Compound  Symmetry  Case  Theory  Remark  Result
ZnO  -  Ag on the Zn site next to a H interstitial defect (Ag$_{Zn}$–H$_{i}$), charge +1, spin 1/2, about Cs symmetry, nucleus: O with 3 Zn at 1.94 to 2.01 Å and 1 Ag at 2.02 Å, 2.02 Å from the atom with the most spin, mean of 2 alike  PBEsol on HSE06 geometries  sensitive to the k-mesh  ¹⁷O isotropic hyperfine coupling constant -7.27 MHz; anisotropic part b of the ¹⁷O hyperfine interaction (A∥ = a$_{iso}$ + 2b) -19.1 MHz; e²qQ/h for ¹⁷O -2.13 MHz; Voronoi spin population of the atom 0.120 electrons
alpha-Al$_2$O$_3$  -  Be on the Al site (Be$_{Al}$), charge +2, C3 symmetry, local vibrational mode: the only one, 2-fold degenerate  DFT (r2SCAN)  the ground state's spin is unsure; may lie within the host's longitudinal optical band  KE(defect Be)/KE(mode) 0.60; fraction of the mode's kinetic energy on an O atom 1.58 Å from the defect's Be (largest fraction among 3 such atoms) 0.08; kinetic energy distribution (KED) fraction for the 2nd most contributing of 3 O atoms located 1.58 Å from the defect Be 0.08; fraction of the mode's kinetic energy on an O atom 1.58 Å from the defect's Be (3rd largest fraction among 3 such atoms) 0.08
HfZrO4  P-1  Ce on Hf's site, an ordered alloy  DD-RSH-CAM  not checked against measurements  zero-phonon energy for hole capture at a centre of charge -1 4.39 eV; Franck-Condon shift d$_{FC}$ for capture of a hole by a center of charge -1 1.14 eV; average phonon energy for hole capture in charge state -1 79 meV; S (Huang–Rhys, lower bound) for h⁺ capture at q = -1 14.5; classical hole capture barrier (q = -1) 2.31 eV; photoluminescence peak energy for radiative recombination of a valence-band hole with the defect in charge state -1 3.25 eV
gaseous Pt(allyl)2  -  name: bis(allyl)platinum  CCSD(T)//ωB97X-D3(BJ)  not checked against measurements  vertical IE 7.90 eV; adiabatic ionization potential 7.54 eV
NH$_2$NH on Mo(110) in the presence of preadsorbed acac (2.3 ligands/nm²)  -  1.75 nm² cell, acac: acetylacetonate  rev-vdW-DF2  the layer has a lower arrangement that the search missed  Bader charge on the adsorbate (net) -0.48 e; work function change upon adsorption, ΔΦ -0.31 eV; upper end of the adsorbate's harmonic vibrational spectrum 3333 cm^-1
hydroxylated monoclinic HfO$_2$($\bar{1}$11) with 2.3 terminal and 2.3 bridging OH/nm²  -  reaction O-Sn(NMe2)3* + H2O → O-Sn(NMe2)2(OH)* + HNMe2 (co-reactant's ligand exchange; following O-H* + Sn(NMe2)4 → O-Sn(NMe2)3* + HNMe2; the grafted Sn is bonded to two O of the surface), 1.31 nm² supercell  ωB97M-V//r2SCAN+rVV10  r2SCAN+rVV10 missed its lab check on barriers; a higher saddle may lie on the way; the barrier may be largely the molecule's release from another site  surface reaction barrier from the adsorbed reactant, E$_{act}$ 1.33 eV; transition-state energy relative to the separated reactants -0.02 eV; ΔE‡_rev (adsorbed products) 0.75 eV
Zr/1T-HfSe$_2$ monolayer with one upper-face Se monovacancy (one Zr atom, no substrate)  -  at the saddle point for penetration through the sheet  r2SCAN+rVV10  -  z − z$_{mid}$, with z$_{mid}$ the mid-plane of the sheet 0.04 angstrom; Q$_B$(Zr) 1.48 e; shortest zirconium–selenium distance 2.51 angstrom; shortest zirconium–hafnium distance 3.03 angstrom; sheet distortion energy (E$_{dist}$) 4.01 eV
AlN  -  Be on the Al site next to C on the N site (Be$_{Al}$–C$_{N}$), charge +1, spin 1/2, about Cs symmetry, nucleus: Be with 3 N at 1.68 to 1.71 Å and 1 C at 1.85 Å, part of the defect, 1.85 Å from the atom with the most spin  hybrid DFT (HSE06)  this charge is never the stable one  net p-electron spin within the atom's projector augmented-wave sphere -0.004 electrons